{"formula": "cubic UCo₂", "sg": "Fd-3m, No. 227", "xc": "r2SCAN", "mean Bader basin volume (U) [Å³]": 17.7, "mean Bader basin volume (Co) [Å³]": 11.5}
{"formula": "triclinic C₁₆H₁₆N₄", "sg": "P-1, No. 2", "xc": "r²SCAN+rVV10", "mean Bader basin volume (C) [Å³]": 8.5, "mean Bader basin volume (H) [Å³]": 6.4, "mean Bader basin volume (N) [Å³]": 20.1}
{"formula": "monoclinic Sr₃Ni₂Sn₃", "sg": "C2/m, No. 12", "xc": "r2SCAN", "mean Bader basin volume (Sr) [Å³]": 20.9, "mean Bader basin volume (Ni) [Å³]": 19.7, "mean Bader basin volume (Sn) [Å³]": 38.4}
{"formula": "monoclinic Ca₆ZnIn₃", "sg": "P2₁/m, No. 11", "xc": "r2SCAN", "mean Bader basin volume (Ca) [Å³]": 17.3, "mean Bader basin volume (Zn) [Å³]": 45.8, "mean Bader basin volume (In) [Å³]": 48.0}
{"formula": "C7H5N3O", "sg": "P21/c", "xc": "r²SCAN+rVV10", "mean Bader basin volume (C) [Å³]": 9.4, "mean Bader basin volume (H) [Å³]": 5.1, "mean Bader basin volume (O) [Å³]": 16.0, "mean Bader basin volume (N) [Å³]": 16.6}
{"formula": "orthorhombic Mg(BH₄)₂", "sg": "F222, No. 22", "xc": "r2SCAN", "mean Bader basin volume (Mg) [Å³]": 5.5, "mean Bader basin volume (B) [Å³]": 3.8, "mean Bader basin volume (H) [Å³]": 10.8}
{"formula": "triclinic C₂₀H₁₈CdN₈O₁₀", "sg": "P-1, No. 2", "xc": "r²SCAN+rVV10", "mean Bader basin volume (Cd) [Å³]": 14.7, "mean Bader basin volume (C) [Å³]": 8.2, "mean Bader basin volume (O) [Å³]": 17.0, "mean Bader basin volume (N) [Å³]": 19.0, "mean Bader basin volume (H) [Å³]": 4.1}
{"formula": "monoclinic K₃CePu₂Se₆", "sg": "C2/m, No. 12", "xc": "r²SCAN+rVV10", "mean Bader basin volume (K) [Å³]": 21.6, "mean Bader basin volume (Ce) [Å³]": 21.4, "mean Bader basin volume (Pu) [Å³]": 21.9, "mean Bader basin volume (Se) [Å³]": 39.1}
{"formula": "tetragonal ErNi₂B₂C", "sg": "I4/mmm, No. 139", "xc": "r2SCAN", "mean Bader basin volume (Er) [Å³]": 13.4, "mean Bader basin volume (Ni) [Å³]": 11.7, "mean Bader basin volume (B) [Å³]": 6.5, "mean Bader basin volume (C) [Å³]": 13.6}
{"formula": "orthorhombic KAg₂Br₃", "sg": "Pmmn, No. 59", "xc": "r²SCAN+rVV10", "mean Bader basin volume (K) [Å³]": 21.2, "mean Bader basin volume (Ag) [Å³]": 22.1, "mean Bader basin volume (Br) [Å³]": 34.2}
{"formula": "tetragonal YZn₃Ga", "sg": "I4mm, No. 107", "xc": "r2SCAN", "mean Bader basin volume (Y) [Å³]": 16.6, "mean Bader basin volume (Zn) [Å³]": 17.3, "mean Bader basin volume (Ga) [Å³]": 20.3}
{"formula": "Ba3TiSn2O9", "sg": "P-3m1", "xc": "r2SCAN", "mean Bader basin volume (Ba) [Å³]": 21.1, "mean Bader basin volume (Ti) [Å³]": 7.0, "mean Bader basin volume (Sn) [Å³]": 9.6, "mean Bader basin volume (O) [Å³]": 12.8}
{"formula": "monoclinic Rb₂CaCeSe₄", "sg": "P2/m, No. 10", "xc": "r²SCAN+rVV10", "mean Bader basin volume (Rb) [Å³]": 28.7, "mean Bader basin volume (Ca) [Å³]": 14.1, "mean Bader basin volume (Ce) [Å³]": 19.9, "mean Bader basin volume (Se) [Å³]": 39.8}
{"formula": "tetragonal MgMn₂AuN", "sg": "P4/mmm, No. 123", "xc": "r2SCAN", "mean Bader basin volume (Mg) [Å³]": 5.2, "mean Bader basin volume (Mn) [Å³]": 11.6, "mean Bader basin volume (Au) [Å³]": 28.3, "mean Bader basin volume (N) [Å³]": 12.4}
{"formula": "hexagonal KNa₁₁", "sg": "P6/mmm, No. 191", "xc": "r2SCAN", "mean Bader basin volume (K) [Å³]": 33.9, "mean Bader basin volume (Na) [Å³]": 41.1}
{"formula": "orthorhombic C₄H₁₀N₂O₂", "sg": "Pnma, No. 62", "xc": "r²SCAN+rVV10", "mean Bader basin volume (C) [Å³]": 7.9, "mean Bader basin volume (H) [Å³]": 5.1, "mean Bader basin volume (O) [Å³]": 17.5, "mean Bader basin volume (N) [Å³]": 17.8}